Calculated properties

Compound & Symmetry & Case & Functional & Remark & Result \\
\hline
trigonal Mo1 S3 Se1 W1 & P3m1, no. 156 & +1% biaxial strain in the (0001) plane & PBE+D3(BJ) & - & E$_{strained}$ − E$_{unstrained}$ 2.856 meV per atom; average of the two in-plane principal stresses (tension taken as positive) 2.663 GPa \\
rhombohedral Al1 In1 Sb2 & R3m, no. 160 & +1.5% biaxial strain in the (0001) plane, other dimensions held & MACE-MPA-0 (machine-learned potential) & - & E$_{strained}$ − E$_{unstrained}$ 4.757 meV per atom; average of the two in-plane principal stresses (tension taken as positive) 1.491 GPa \\
monoclinic Hf1 S2 Se2 Sn1 & P2/m, no. 10 & +1.5% biaxial strain in the (100) plane & PET-OMat-S+D3(BJ) (machine-learned potential) & - & E$_{strained}$ − E$_{unstrained}$ 4.268 meV per atom; average of the two in-plane principal stresses (tension taken as positive) 1.817 GPa \\
Mn2CoO3 & Immm & -0.8% biaxial strain in the (001) plane & rigid-ion Morse (force field) & - & E$_{strained}$ − E$_{unstrained}$ 1.159 meV per atom; average of the two in-plane principal stresses (tension taken as positive) -2.242 GPa \\
BaS & P63/mmc & +0.8% uniaxial strain along [1-100] & PBE+D3 & - & E$_{strained}$ − E$_{unstrained}$ 0.268 meV per atom; uniaxial stress σ (positive in tension) 0.417 GPa \\
orthorhombic Ag3 W4 & Fmm2, no. 42 & -4.5% uniaxial strain along [001], other dimensions held & r2SCAN meta-GGA & doubtful & E$_{strained}$ − E$_{unstrained}$ 34.14 meV per atom \\
AsF5 & I4/m & +0.8% biaxial strain in the (001) plane & DFT-LDA & - & E$_{strained}$ − E$_{unstrained}$ 0.140 meV per atom; average of the two in-plane principal stresses (tension taken as positive) 0.230 GPa \\
rutile titanium dioxide & - & +1.5% uniaxial strain along [001] & DFT (PBEsol) & - & E$_{strained}$ − E$_{unstrained}$ 2.728 meV per atom; uniaxial stress σ (positive in tension) 5.562 GPa \\